Computed values

| compound | space group | system | theory | result |
|---|---|---|---|---|
| chromium titanium aluminum carbide | P63/mmc | - | PBEsol | near-Fermi-level density of states (DOS, window half-width ≈ 0.4 eV) 0.673 states/eV per atom; DOS spin polarization near E_F 15.03 %; largest local spin magnetic moment μ_spin 0.644 μB |
| C6H10O3 | P32 | 8 GPa | r2SCAN+D3(BJ) | lowest ω_opt(Γ) (< 0 if imaginary) 63.12 cm-1 |
| CrZn | P4/nmm | - | PBEsol | near-Fermi-level density of states (DOS, window half-width ≈ 0.2 eV) 0.743 states/eV per atom; mean carrier speed at the Fermi energy 2.639 10⁵ m/s |
| C28H22O2S4 | P21/c | 2 GPa | HLE17 | hole effective mass (harmonic mean over directions) 1.560 m_0 |